First-principles data

1. YAg(100) [Pm-3m]/AlGaAs2(001) [P-4m2] [zincblende (100)] interface: r2SCAN+rVV10 with HSE06 band edges (remark: this method failed a lab check: a barrier's change between two metals on one substrate) Schottky barrier to the conduction band 0.71 eV, Schottky barrier to the valence band 1.04 eV
2. Ta2Si/Si(001) interface, with La segregated at the interface: r2SCAN with HSE06 band edges (remark: this method failed its lab check) Schottky barrier to the conduction band 0.21 eV, Schottky barrier to the valence band 0.91 eV
3. Zr5Pb3/SiGe(110) interface: r2SCAN with HSE06 band edges (remark: this method failed its lab check) Schottky barrier to the conduction band 0.80 eV, Schottky barrier to the valence band 0.23 eV
4. AuZn(110) [Pm-3m]/AlInP2(112) [P-4m2] [zincblende (110)] interface: r2SCAN+rVV10 with HSE06 band edges (remark: this method failed a lab check: a barrier's change between two metals on one substrate) Schottky barrier to the conduction band 1.01 eV, Schottky barrier to the valence band 1.18 eV
5. Be5Au/4H-SiC(0001) interface: r2SCAN with HSE06 band edges (remark: this method failed its lab check) Schottky barrier to the conduction band 1.36 eV, Schottky barrier to the valence band 1.78 eV
6. Zr5Te4/Si(001) interface: r2SCAN with HSE06 band edges (remark: this method failed its lab check) Schottky barrier to the conduction band 0.23 eV, Schottky barrier to the valence band 0.88 eV
7. TaRh3/BeTe(001) interface: r2SCAN with HSE06 band edges (remark: this method failed its lab check) Schottky barrier to the conduction band 2.08 eV, Schottky barrier to the valence band 0.32 eV
8. WNi4/H-terminated diamond(110) interface: r2SCAN with HSE06 band edges (remark: this method failed its lab check) Schottky barrier to the conduction band 4.86 eV, Schottky barrier to the valence band 0.44 eV